Computed values

PET-OMat-S (machine-learned potential) run on Mo2MnVPt4 in Cmmm finished: formation energy = -0.35 eV per atom
SCAN+rVV10 run on Hg2SeTe in I-42d finished: formation energy = -0.16 eV per atom
r2SCAN+SOC run on LaIn2BiTeS3 in Pm finished: formation energy = -0.94 eV per atom
r2SCAN+rVV10 run on Zr5VC6 in P-3m1 finished: formation energy = -0.94 eV per atom